When the thorium niobium carbide ThNb2C3 (space group Immm) is calculated with GGA-PBEsol, the shear modulus μ is 127 GPa and the E-modulus is 321 GPa.

We ran r²SCAN on Ni2Co2MoNb3Si4 (space group Pm) and found that its shear modulus μ is 125 GPa and its E-modulus is 316 GPa.

We ran r²SCAN+rVV10 on Au (space group P63/mmc) and found that its shear modulus μ is 23 GPa and its E-modulus is 64 GPa. In the lab, Au (Fm-3m) shows a Young's modulus of 78 GPa (isotropic). In the lab, Au (fcc, Fm-3m) shows a shear modulus of 27 GPa.

When the aluminum nitride AlN (space group P42/mnm) is calculated with DFT-LDA, the shear modulus μ is 100 GPa and the E-modulus is 257 GPa. When AlN (P63mc) is measured, the shear modulus is 137 GPa (ceramic, 298 K) and the Young's modulus is 300 GPa (ceramic, 95% purity, zero open porosity).